DFT results

formula & symmetry & case & functional & remark & cell volume per atom [Å3/atom] \\
\hline
intermetallic CoPt$_2$Ni & Cmmm, no. 65 & +0.75% (100) biaxial strain & EAM (force field) & not the ground state & 12.8 \\